r2SCAN meta-GGA predicts that ZrNb in #59 has a 11 component of the elastic stiffness tensor in Voigt notation of 181 GPa, a 12 component of the elastic stiffness tensor in Voigt notation of 98.3 GPa, a 13 component of the elastic stiffness tensor in Voigt notation of 76.2 GPa, a 22 component of the elastic stiffness tensor in Voigt notation of 162 GPa, a 23 component of the elastic stiffness tensor in Voigt notation of 88.8 GPa and a 33 component of the elastic stiffness tensor in Voigt notation of 185 GPa.